DFT results

| crystal | space group | system | method | remark | ionisation energy by G0W0 [eV] | electron affinity by G0W0 [eV] | barrier for holes from rutile TiO2 by G0W0 [eV] | limiting barrier from rutile TiO2 by G0W0 [eV] | barrier for electrons from rutile TiO2 by G0W0 at the most stable face [eV] |
|---|---|---|---|---|---|---|---|---|---|
| Sc2Ti3O9 | C2/m | (001) surface | band alignment in G0W0 (on r2SCAN's bands) | a learned potential puts a cut that couldn't be used 0.42 J/m² lower; the crystal distorts in a learned potential | 8.16 | 4.99 | -0.01 | -0.20 | -0.20 |